First-principles data

r2SCAN+rVV10 predicts that the etch step (*O)3SiH + HF(g) + H2O(g) → (*O)2SiHF + *OH + H2O(g) (HF breaking the Si-O back bond, with H2O as the proton's relay) on α-cristobalite SiO2(101) with 4.9 Si-H per nm² (cell area 1.63 nm²) (remark: not checked against measurements) has an E_coads (both molecules before reaction, negative when bound) of -0.84 eV, an energy of the separated products relative to the separated reactants of 0.02 eV, a ΔEr for the most favorable site identified (isolated reactants → isolated products) of -0.42 eV and a reaction energy from separated reactants to adsorbed products of -0.53 eV.
rev-vdW-DF2 gives the reaction Al(CH3)2Cl* → Al(CH3)Cl* + CH3* on Al-terminated Ni2Al3(10-11) (remark: this method puts whole depositions too far uphill) a reaction energy with each species adsorbed separately of -0.25 eV.
RPBE//rev-vdW-DF2 gives Cl loss from adsorbed ScCl3 to give ScCl2* and Cl* on the Al/Sc termination of Al3Sc(111) after preadsorption of 3.4 CH3CH(CH2)CH3/nm² (supercell area of 1.16 nm²) (remark: the layer rearranges into a higher form than its reference, and a lower one may exist; the saddle has no imaginary mode on a rigid slab; the reactant is unbound in this method, so this means little) an intrinsic activation energy of the surface step, from the adsorbed reactant of 0.18 eV.
HSE06 hybrid DFT gives zirconium-site strontium (Sr_Zr) in monoclinic zirconia (charge -1, spin 1/2, about C1 symmetry, nucleus: Zr with 7 O at 2.05 to 2.26 Å, 6.83 Å from the atom with the most spin) (remark: this charge is never the stable one) a ⁹¹Zr quadrupole coupling constant CQ of -22.2 MHz, an EFG asymmetry parameter η of 0.16 and a site spin magnetisation (Voronoi-cell integration) of 0.000 electrons.